First-principles data

At the r2SCAN level, kesterite Cu2ZnGeS4 in I-4 shows a formation energy from the elements of -0.57 eV atom⁻¹. At the AM05 level, rock-salt RbF in Fm3̄m shows a calculated smallest direct band-gap energy Eg,dir of 5.76 eV. As measured, it has a band gap of 10.0 eV (approximate value).